{"formula": "CdSnSe2", "sg": "P4mm", "xc": "rev-vdW-DF2", "volumetric mass density [g/cm³]": 5.944, "average nearest-neighbor distance [angstrom]": 2.771, "a-axis lattice constant [angstrom]": 5.252, "unit cell dimension c [angstrom]": 3.941, "mean bond length between the Se site and its 4 nearest neighbours [angstrom]": 2.835}
{"formula": "Co3Ag3Sn2", "sg": "Pmm2", "xc": "DFT (PBEsol)", "mean atomic volume [A^3/atom]": 15}
{"formula": "Zr4Co7Ge6", "sg": "Im-3m", "xc": "revPBE", "density of states within about 0.4 eV of the Fermi energy [states/eV per atom]": 0.551}
{"formula": "Li2Zn3Te4", "sg": "P-43m", "case": "+0.8% biaxial strain in the (111) plane", "xc": "revPBE+D3(BJ)", "computed energy gap [eV]": 1.6}
{"formula": "Zr2SnGeO8", "sg": "Cmm2", "xc": "DFT (PBEsol)", "isotropic aggregate VS [km/s]": 4.073, "Debye temperature from elastic wave velocities [K]": 595.2}
{"formula": "Ta2O5", "sg": "Cmmm", "case": "biaxial ε∥ = +1%, (100) plane", "xc": "HSE06@PBE", "computed energy gap [eV]": 4.0, "measured": "unstrained Ta2O5 (phase not stated): band gap 3.9 eV"}
{"formula": "Zn3STe2", "sg": "C222", "xc": "mBJ", "computed energy gap [eV]": 2.3}
{"formula": "Pb8S2Se3Te3", "sg": "Pm", "xc": "DFT (PBEsol)", "electron effective mass [m₀]": 0.48}
{"formula": "PdAuSn8", "sg": "C222", "case": "pressurized to 2 GPa", "xc": "DFT (PBE)", "remark": "doubtful", "D(EF) [states/eV per atom]": 0.452}
{"formula": "PbNbO3", "sg": "Pm-3m", "xc": "SevenNet-l3i5 (machine-learned potential)", "mean atomic volume [A^3/atom]": 14}
{"formula": "Na2LiSbO4", "sg": "P-6m2", "case": "-0.5% biaxial strain in the (0001) plane", "xc": "DFT (PBEsol)", "lowest zone-centre optic mode frequency (negative when imaginary) [cm⁻¹]": 104.4}
{"formula": "FeCoB2", "sg": "I-4m2", "xc": "DFT (PBEsol)", "formation energy [eV per atom]": -0.4}